| Compound | Symmetry | Case | Functional | Remark | Surface energy [J/m2] |
|---|---|---|---|---|---|
| Al2Ti3O | P4_132, #213 | (1 0 0) surface plane | r2SCAN | - | 2.14 |
| Sn2Cu2Ca | P4/nmm, #129 | (1 0 1) surface plane | r2SCAN | - | 0.87 |
| BeGeN2 | Pna21 | (120) surface | r2SCAN | - | 2.09 |
| CdNd2Sb4 | P-4m2, #115 | (1 1 1) surface plane | r2SCAN+rVV10 | - | 0.88 |
| Sr16GeSi7O32 | P1 | (010) surface | r2SCAN | - | 0.86 |
| Al4Ag4Sc3 | Immm, #71 | (1 0 7) surface plane | r2SCAN | - | 1.20 |
| keutschite (Cu2AgAsS4) | - | (1 0 1) surface plane | r2SCAN | - | 0.37 |
| L12 SnPt3 | - | (1 1 1) surface plane | r2SCAN | - | 1.37 |
| Co9YSi4 | I4/mcm, #140 | (1 1 0) surface plane | r2SCAN | - | 2.26 |
| spinel Al5MgO7N | R3m, #160 | (11-20) surface plane | r2SCAN | - | 2.28 |
| Cr2GeO6 | P4_2/mnm, #136 | (1 0 0) surface plane | r2SCAN | - | 1.22 |
| PaB12 | Fm-3m, #225 | (1 1 0) surface plane | r2SCAN+rVV10 | - | 3.40 |
| InCdAgS3 | C222_1, #20 | (1 1 0) surface plane | r2SCAN+rVV10 | - | 0.60 |
| Cu2YTe3 | C2/m, #12 | (0 1 0) surface plane | r2SCAN+rVV10 | - | 0.42 |
| VTl3Se2S2 | Fmm2, #42 | (3 3 1) surface plane | r2SCAN+rVV10 | - | 0.33 |
| In2Au9La3 | Immm, #71 | (0 1 1) surface plane | r2SCAN | - | 0.78 |
| Nb5TaC6 | C2/m, #12 | (1 0 -1) surface plane | r2SCAN | - | 1.58 |
| Fe2SmSiC | Cmcm, #63 | (1 1 2) surface plane | r2SCAN | - | 1.65 |
| Pt7Ti3 | C2/m, #12 | (1 0 0) surface plane | r2SCAN | - | 2.02 |
| FeWB | Pnma, #62 | (1 0 2) surface plane | r2SCAN | - | 3.23 |
| BaGe4O9 | P321, #150 | (11-21) surface plane | r2SCAN | - | 0.91 |
| Mn3SiC | R-3m, #166 | (11-23) surface plane | r2SCAN | perhaps lowered by a distortion | 1.71 |
| Au2AgCa2 | Immm, #71 | (1 0 1) surface plane | r2SCAN | - | 0.84 |
| ordered Ta0.5Nb0.5O2 | Cmmm, #65 | (1 1 1) surface plane | r2SCAN | - | 0.87 |